With vdW-DF3-opt1, we obtain for a Cd substitutional on vanadium in A15 V3Au (1-in-24 replacement) (remark: doubtful: it includes the strain energy of another functional's geometry) a substitution energy of 0.91 eV. Calculations on a Si substitutional on Ge (site 1 of 2) in tetragonal ordered La4Ge2.5Sn0.5 (I-4) (1-in-10 replacement) with HSE06 yield a substitution energy of 0.46 eV. Calculations on a Hf substitutional on Mg in chalcopyrite magnesium silicon phosphide (1-in-10 replacement) with PET-OMat-S (machine-learned potential) yield a substitution energy of 1.29 eV. Calculations on an Ag substitutional on Cu in cubic ZrNiCuAl (F-43m) (1-in-8 replacement) with PET-OMat-S (machine-learned potential) yield a substitution energy of 0.71 eV. Calculations on a substitutional Zn atom in hexagonal close-packed ruthenium metal (1-in-36 replacement) with HSE06 yield a substitution energy of 0.55 eV. With r2SCAN+D4, we obtain for S substituting for O (site 1 of 6) in La3LuO6 (Pm) (1 in 18) a substitution energy of 2.54 eV. With HSE06, we obtain for a Cu substitutional on Pd in tetragonal TiPd (P4/mmm) (1-in-16 replacement) (remark: doubtful: it includes the strain energy of another functional's geometry) a substitution energy of 1.23 eV. With HSE06, we obtain for a Pt substitutional on Cu in kusachiite (copper bismuthate) (1-in-4 replacement) (remark: not the ground state; doubtful: it includes the strain energy of another functional's geometry) a substitution energy of 0.34 eV. With PET-OMat-S (machine-learned potential), we obtain for Se substituting for S (site 1 of 3) in Y3CuSiS7 (P63) (1 in 28) a substitution energy of 0.46 eV. Calculations on a Zr substitutional on Ta in trirutile zinc tantalate (1-in-8 replacement) with HSE06 (remark: doubtful: it includes the strain energy of another functional's geometry) yield a substitution energy of 1.78 eV. With r2SCAN, we obtain for an Al substitutional on vanadium in A15 V3Co (1-in-24 replacement) a substitution energy of -0.20 eV. Calculations on a Br substitutional on S in tetragonal ZrS (zirconium monosulfide) (P4/nmm) (1-in-16 replacement) with r2SCAN+rVV10 yield a substitution energy of 2.12 eV. With PET-OMat-S (machine-learned potential), we obtain for a Cl substitutional on N in monoclinic Sc4NS (C2/m) (1-in-6 replacement) a substitution energy of 1.44 eV. With PBEsol, we obtain for Mg substituting for Ba (next to 8 Ba, 4 Ca and 2 Sr) in Ba2SrCa (P4mm) (1 in 16) a substitution energy of 0.30 eV. Calculations on an Au substitutional on Ag (4-fold site) in tetragonal CaAg5F8 (I-4) (1-in-10 replacement) with PBEsol yield a substitution energy of 0.95 eV. Calculations on Mg substituting for Nb (site 2 of 2) in NbIr (Pmma) (1 in 12) with AM05 (remark: doubtful: it includes the strain energy of another functional's geometry) yield a substitution energy of 0.95 eV.